According to r2SCAN, In₄Ta₂O₁₁ (space group No. 2) has an enthalpy of formation of -2.3 eV per atom.
At the PET-OMat-S (machine-learned potential) level, Co₂BiCu₂In (space group No. 156) shows an enthalpy of formation of 0.3 eV per atom.
At the r2SCAN level, Fe₂CoMn₃Ni₂ (space group No. 160) (remark: doubtful) shows an enthalpy of formation of 0.1 eV per atom.
At the HSE06 level, CdHfN₂ (space group No. 156) shows an enthalpy of formation of -0.8 eV per atom.
According to LDA, W2RuCo2Si4 (space group P3m1) has an enthalpy of formation of -0.3 eV per atom.
According to PET-OMat-S (machine-learned potential), Ca3Ga4Si2 (space group C2/m) has an enthalpy of formation of -0.5 eV per atom.
At the PBEsol level, Mn₂CoCd (space group No. 216) (remark: not the ground state) shows an enthalpy of formation of 0.4 eV per atom.
At the r2SCAN+D4 level, GaAl₄B₃Sb₈ (space group No. 8) (remark: doubtful: it includes the strain energy of another functional's geometry) shows an enthalpy of formation of 0.1 eV per atom.